Task: estimate the r2SCAN+rVV10 result for RuRh3In4 (Im-3m).
Answer: shear modulus μ 86 GPa and E-modulus 223 GPa

Task: estimate the DFT-HSE06 result for BeAsP (P41212).
Answer: total magnetic moment per atom 0.0 μ_B/atom

Task: estimate the DFT-r2SCAN result for Mg2RuPtIn2 (P42/nnm).
Answer: B0 99 GPa

Task: estimate the r2SCAN+rVV10 result for Sc3SbTe2 (Immm).
Answer: total magnetic moment per atom 0.0 μ_B/atom

Task: estimate the Boltzmann equation in PET-MAD, on a structure that the potential relaxed and DFT didn't result for CsYCdTe3 (Cmcm) (temperature: 300).
Answer: average lattice thermal conductivity at 300 K from the Boltzmann transport equation with a machine-learned potential 0.80 W/(m·K), largest eigenvalue of the κl tensor at 300 K (MLIP + BTE) 1.15 W/(m·K), κL along the lowest-κ direction at 300 K (MLIP, BTE) 0.32 W/(m·K), anisotropy factor κ_lat(max)/κ_lat(min) at T = 300 K from the BTE with MLIP force constants 3.62, average lattice thermal conductivity without isotope scattering at 300 K from the Boltzmann transport equation with a machine-learned interatomic potential 0.80 W/(m·K) and average phonon broadening relative to mode frequency at 300 K from the BTE with a machine-learning force field 2.80 %

Task: estimate the DFT-PBEsol result for ZrTiN2 (R-3m).
Answer: electrical resistivity of a square nanowire 8 nm wide at 300 K 23.8 μΩ·cm

Task: estimate the r2SCAN+rVV10 result for Ag5TlSe (P4/nmm).
Answer: B0 58 GPa

Q: What does r2SCAN, of the electrons alone, at long wavelengths give for Dy2ScAlTeSe5 (Cm)?
A: The optical anisotropy Δn is 0.141 and the index of refraction is 3.070.

Task: estimate the Boltzmann equation in PET-MAD, on a structure that the potential relaxed and DFT didn't result for GaAlO3 (P63/mmc) (temperature: 300, grain: 20).
Answer: off-diagonal fraction κOD/κL at 300 K (phonon Boltzmann transport, MLFF) 5.10 %, 4-phonon scattering normalised by total scattering for heat-transporting modes at 300 K (phonon Boltzmann equation, MLFF) 4.0 %, Λ at κ_cum/κL = 0.5 (MLP-based phonon BTE, 300 K) 12.8 nm, κ_lat (a axis, 300 K, MLIP-BTE) 11.03 W/(m·K), MLIP-based phonon thermal conductivity in the b direction at 300 K from Boltzmann transport theory 11.03 W/(m·K) and c-axis phonon thermal conductivity κph at T = 300 K (Boltzmann transport equation, MLFF) 10.69 W/(m·K)

Task: estimate the r2SCAN+rVV10 result for Lu2PSe (R-3m).
Answer: B0 95 GPa

Q: What does DFT-r2SCAN give for Na16In4GeTe12 (I23)?
A: The B0 is 20 GPa.

Q: What does r2SCAN+U give for Nd3Ni2TaO9 (P21/c)?
A: The B0 is 167 GPa.